## Y<sub>2</sub>CaTe<sub>3</sub>, slab model of the (010) surface, ca. 9 Å thick, outermost calcium exchanged for magnesium
DFT (PBEsol) results
mean nearest-neighbor separation: 2.954 Å
distance between the outermost atomic planes: 6.555 Å
nearest-neighbour separation between a substitutional atom and the host film: 2.886 Å

## PtPd<sub>3</sub>Ge<sub>2</sub> (space group C2/c)
r2SCAN meta-GGA results
density of electronic states g(E) within roughly 0.4 eV on either side of the Fermi level: 0.202 states/eV per atom

## ordered Cd<sub>0.6</sub>Hg<sub>0.4</sub>Te (space group Cm)
r2SCAN meta-GGA results
calculated largest eigenvalue gap in the neighborhood of the Fermi level: 0.445 eV
calculated ε(lowest unoccupied) − ε(highest occupied): 0.445 eV

## RhLa<sub>2</sub>CaS<sub>6</sub> (space group R-3)
DFT (PBEsol) results
E<sub>form</sub>: -1.54 eV atom⁻¹

## MoTa<sub>2</sub> (space group P-3m1)
r2SCAN meta-GGA results
density of electronic states g(E) within roughly 0.2 eV on either side of the Fermi level: 0.970 states/eV per atom

## VAlO<sub>3</sub> (space group C2/m)
r2SCAN meta-GGA results
average volume per atom: 9.6 Å³ per atom

## In<sub>3</sub>PSb<sub>2</sub> (space group P-3m1)
HISS results
remark: doubtful
density of electronic states g(E) within roughly 0.2 eV on either side of the Fermi level: 0.366 states/eV per atom

## ordered CuIn<sub>0.5</sub>Ga<sub>0.5</sub>SeTe (100) surface (space group C2), 11.8 Å thick film
DFT (PBEsol) results
E<sub>surf</sub>: 0.57 J/m2